zincblende AlAs, Si_Al-Te_As complex, charge 0, atom: Te with 3 Al at 2.63 to 2.64 Å, part of the defect / HSE06 ΔSCF on r²SCAN geometries (remark: such values missed their lab check, which had only other elements; one k-point can split like atoms by about 0.3 eV) / Te 3d XPS chemical shift vs. Te on the As site (q = +1) -0.93 eV
zincblende CdTe (space group F-43m), Ag_Cd-H_i complex, charge 0, atom: Te with 1 H at 1.70 Å and 3 Cd at 2.92 Å, 1.7 Å from the defect / HSE06 ΔSCF on r²SCAN geometries (remark: such values missed their lab check, which had only other elements) / Te 3d core-level shift relative to the perfect crystal 0.88 eV